Task: estimate the r²SCAN result for an O atom (neighbours In at 2.11 Å (which has 5 O), Zn at 2.13 Å (5 O), In at 2.16 Å (5 O), In at 2.23 Å (6 O); 3.18 Å from the defect) at an O vacancy holding one H (charge 0; as H on metal; the missing O was bonded to 1 In, 2 Ga and 1 Zn; nearest metals Ga at 1.8 Å, In at 1.9 Å, Zn at 2.6 Å, Ga at 2.6 Å and In at 3.6 Å) in amorphous phase of In-Ga-Zn-O with 1:2:1 cation stoichiometry (remark: not checked against measurements; a learned potential made the glass; this form is never the stable one in HSE06).
Answer: isotropic ¹⁷O hyperfine coupling -25.8 MHz, principal ¹⁷O hyperfine value (smallest in size) -15.6 MHz, principal ¹⁷O hyperfine value (middle in size) -15.7 MHz and principal ¹⁷O hyperfine value (largest in size) -46.1 MHz

Task: estimate the HSE06 on r2SCAN geometries result for an O atom (neighbours Ga at 1.84 Å (which has 4 O), Ga at 1.93 Å (5 O), Ga at 1.96 Å (3 O); 3.06 Å from the defect) at an O vacancy with one H 3.7 Å away (charge 0; as H on metal; the missing O was bonded to 3 Ga; the metals nearest to the vacant site are Ga at 1.8 Å, Ga at 1.9 Å, In at 2.7 Å, Ga at 2.9 Å and Ga at 3.8 Å) in amorphous indium-gallium oxide (1:2 In:Ga) (remark: not checked against measurements; a learned potential made the glass; this form is never the stable one in HSE06).
Answer: isotropic ¹⁷O hyperfine coupling -68.9 MHz, principal ¹⁷O hyperfine value (smallest in size) -59.9 MHz, principal ¹⁷O hyperfine value (middle in size) -60.0 MHz and principal ¹⁷O hyperfine value (largest in size) -86.7 MHz